Relaxed structures from a DFT study of the aqueous cleavage of the Hf-O bond of Hf(OH)3-OHf(OH)3 (a cluster model of HfO2) by HF2⁻; 2 further explicit waters

They can include metastable forms and fragments. Learned potentials proposed many of the starting structures.

An intermediate (2 F, 11 H, 2 Hf and 9 O atoms, charge -1, singlet), relaxed in B3LYP-D4 in a continuum of water:
24
pbc="F F F"
O -1.486 0.201 1.778
Hf -0.702 1.533 0.411
O 0.598 2.435 1.684
O -1.545 3.233 -0.316
O 0.624 0.546 -0.63
Hf 1.007 -1.402 -1.066
O 2.125 -1.152 -2.737
O -0.899 -1.469 -1.956
O -0.144 -1.948 0.914
F 2.598 -1.394 0.242
F 1.12 -3.436 -1.167
O -2.259 0.461 -0.931
O 2.575 0.506 2.275
H -1.297 0.327 2.719
H 0.399 3.079 2.376
H -2.156 3.292 -1.062
H 2.261 -0.288 -3.15
H -1.356 -2.307 -2.109
H -0.698 -1.206 1.3
H -1.804 -0.335 -1.392
H 1.891 1.18 2.065
H -2.666 0.995 -1.629
H -0.731 -2.716 0.848
H 2.545 -0.134 1.535

An intermediate (2 F, 11 H, 2 Hf and 9 O atoms, charge -1, singlet), relaxed in B3LYP-D4 in a continuum of water:
24
pbc="F F F"
O -1.016 -0.184 1.672
Hf 0.037 1.318 0.659
O 1.121 1.936 2.277
O 0.343 3.046 -0.383
O 1.326 0.08 -0.17
Hf 1.374 -1.771 -0.976
O 2.797 -1.348 -2.371
O -0.337 -1.261 -2.108
O -0.198 -2.392 0.619
F 2.674 -2.502 0.418
F 1.098 -3.703 -1.625
O -1.452 0.769 -1.034
O -1.874 2.529 1.389
H -1.965 -0.153 1.851
H 1.308 1.327 3.004
H -0.299 3.713 -0.655
H 3.158 -2.022 -2.962
H -0.916 -1.95 -2.461
H 0.116 -2.99 1.314
H -1.077 -0.055 -1.525
H -1.776 3.491 1.477
H -1.565 1.458 -1.706
H -0.571 -1.567 1.091
H -2.306 2.23 2.205
